Computed values

When CaOsPtSi2 in I-4m2 is calculated with DFT-r2SCAN, the E$_{f}$ is -0.84 eV/atom. We ran MACE-MPA-0 (machine-learned potential) on Mg3Ca in Fm-3m and found that its E$_{f}$ is -0.05 eV/atom. We ran DFT-HSE06 on MgHg$_{2}$ZnTe$_{4}$ in P$\bar{4}$m2, #115 and found that its E$_{f}$ is -0.54 eV/atom. We ran vdW-DF-C09 on HfTaC$_{2}$ in P4/mmm, #123 (remark: doubtful: it includes the strain energy of another functional's geometry) and found that its E$_{f}$ is -0.94 eV/atom. When Mo$_{2}$RhPt in Pmmm, #47 is calculated with MS-PBEl (remark: doubtful: it includes the strain energy of another functional's geometry), the E$_{f}$ is -0.30 eV/atom. When ZnTe in P6$_{4}$22, #181 is calculated with DFT (LDA), the E$_{f}$ is -0.27 eV/atom. Experimentally, ZnTe (F-43m) has a formation enthalpy of -30 kcal/mol (298 K). When Ti$_{3}$Mo$_{2}$Cu in P4/mmm, #123 is calculated with DFT-r2SCAN, the E$_{f}$ is -0.10 eV/atom. We ran BEEF-vdW on CaZnAsN in P4/nmm, #129 and found that its E$_{f}$ is -0.35 eV/atom. When InAl3BiAs3 in Pm is calculated with DFT-PBEsol, the E$_{f}$ is -0.21 eV/atom. When Ag$_{2}$Al$_{2}$SSe$_{3}$ in C2, #5 is calculated with r2SCAN+D3(BJ)-ATM (remark: doubtful: it includes the strain energy of another functional's geometry), the E$_{f}$ is -0.78 eV/atom. We ran DFT-r2SCAN on Cd$_{3}$Zn$_{4}$Se$_{7}$ in R3m, #160 and found that its E$_{f}$ is -0.78 eV/atom. When ScInN$_{2}$ in Pmmn, #59 is calculated with DFT-PBEsol, the E$_{f}$ is -0.95 eV/atom. We ran DFT-PBEsol on LaFCl$_{2}$ in C2/c, #15 and found that its E$_{f}$ is -3.04 eV/atom. We ran rSCAN on Zr$_{2}$Ti$_{3}$Ir in R$\bar{3}$m, #166 (remark: doubtful: it includes the strain energy of another functional's geometry) and found that its E$_{f}$ is -0.49 eV/atom. When Ti$_{2}$CS in R3m, #160 is calculated with OFR2, the E$_{f}$ is -1.39 eV/atom. When Pb5Se4Te in I4/mmm is calculated with BEEF-vdW (remark: doubtful: it includes the strain energy of another functional's geometry), the E$_{f}$ is -0.54 eV/atom. When TaWSi$_{2}$C$_{4}$ in P3m1, #156 is calculated with AM05, the E$_{f}$ is 0.15 eV/atom. When Eu$_{2}$Bi$_{3}$ in Immm, #71 is calculated with DFT-HSE06, the E$_{f}$ is -0.80 eV/atom. We ran PBEsol+D3 on Cd$_{2}$MgZn$_{3}$Te$_{6}$ in P1, #1 and found that its E$_{f}$ is -0.32 eV/atom. We ran vdW-DF-cx on CsScO$_{2}$ in P4/nmm, #129 and found that its E$_{f}$ is -3.01 eV/atom. When ScCu$_{5}$ in F$\bar{4}$3m, #216 is calculated with WC (remark: doubtful: it includes the strain energy of another functional's geometry), the E$_{f}$ is -0.17 eV/atom. We ran DFT-HSE06 on tetragonal AgGaS$_{2}$ (remark: doubtful: it includes the strain energy of another functional's geometry) and found that its E$_{f}$ is -0.63 eV/atom. Experiment gives AgGaS2 (I-42d) a formation enthalpy of -302.8 kJ/mol (298 K, EMF). We ran DFT (LDA) on CdHg2ZnTe3S in Cm (remark: doubtful: it includes the strain energy of another functional's geometry) and found that its E$_{f}$ is -0.28 eV/atom. When Co$_{3}$Al$_{2}$Ge$_{2}$ in Immm, #71 is calculated with PET-OMat-S (machine-learned potential), the E$_{f}$ is -0.36 eV/atom.